Calculated properties

Ni5Cu7 (Cmmm) was studied in DFT (r2SCAN), where its shear modulus equals 72 GPa and its modulus of elasticity in tension equals 192 GPa. Within r2SCAN+rVV10, SrCaBe2O4 (Pc) is found to have a shear modulus of 47 GPa and a modulus of elasticity in tension of 125 GPa. Within DFT (r2SCAN), As2HfNi4 (P42/mnm) is found to have a shear modulus of 65 GPa and a modulus of elasticity in tension of 175 GPa. Within DFT (r2SCAN), GdZr6NbO16 (P1) is found to have a shear modulus of 65 GPa and a modulus of elasticity in tension of 170 GPa. Within DFT (r2SCAN), CoCrMgO4 (P4122) is found to have a shear modulus of 74 GPa and a modulus of elasticity in tension of 198 GPa. Within DFT (r2SCAN), Ac4BaP4S (I4/m) is found to have a shear modulus of 39 GPa and a modulus of elasticity in tension of 98 GPa. Mo4Nb2PbS12 (Pnnm) was studied in r2SCAN+rVV10, where its shear modulus equals 34 GPa and its modulus of elasticity in tension equals 85 GPa. Within DFT (r2SCAN), La3Bi2Ga3O12 (P1) is found to have a shear modulus of 43 GPa and a modulus of elasticity in tension of 109 GPa. Pt3Th (P63/mmc) was studied in DFT (r2SCAN), where its shear modulus equals 44 GPa and its modulus of elasticity in tension equals 122 GPa. Within r2SCAN+rVV10, Nb3Al2C (P4132) is found to have a shear modulus of 126 GPa and a modulus of elasticity in tension of 313 GPa. HfGe (Pnma) was studied in DFT (r2SCAN), where its shear modulus equals 70 GPa and its modulus of elasticity in tension equals 179 GPa. Within DFT (r2SCAN), Fe3Si2V3 (R-3m) is found to have a shear modulus of 123 GPa and a modulus of elasticity in tension of 299 GPa. Within r2SCAN+U, FeLiO7Sb2 (C2221) is found to have a shear modulus of 115 GPa and a modulus of elasticity in tension of 288 GPa. Within DFT (PBEsol), Li3O4V (I-42m) is found to have a shear modulus of 36 GPa and a modulus of elasticity in tension of 92 GPa. MgGe2S2 (P-3m1) was studied in DFT (r2SCAN), where its shear modulus equals 39 GPa and its modulus of elasticity in tension equals 98 GPa. Within DFT (r2SCAN), B8Hf5Tl2 (R-3m) is found to have a shear modulus of 105 GPa and a modulus of elasticity in tension of 260 GPa. Within DFT (r2SCAN), CaHf2ZrN4 (R-3m) is found to have a shear modulus of 157 GPa and a modulus of elasticity in tension of 380 GPa. Within r2SCAN+rVV10, In3N6W4 (P-6m2) is found to have a shear modulus of 101 GPa and a modulus of elasticity in tension of 261 GPa. Within r2SCAN+rVV10, NbS4Tl3 (I-43m) is found to have a shear modulus of 7 GPa and a modulus of elasticity in tension of 19 GPa. Mg2Nb3N5 (C2/m) was studied in DFT (r2SCAN), where its shear modulus equals 170 GPa and its modulus of elasticity in tension equals 418 GPa. AgMg3O12P2PdV (C2/c) was studied in r2SCAN+rVV10, where its shear modulus equals 51 GPa and its modulus of elasticity in tension equals 136 GPa. B4Cr (Pnnm) was studied in DFT (r2SCAN), where its shear modulus equals 281 GPa and its modulus of elasticity in tension equals 632 GPa. Al3MgNb2Sc (P-6m2) was studied in DFT (r2SCAN), where its shear modulus equals 77 GPa and its modulus of elasticity in tension equals 188 GPa. NbO4Sr2 (I4/mmm) was studied in r2SCAN+rVV10, where its shear modulus equals 71 GPa and its modulus of elasticity in tension equals 183 GPa.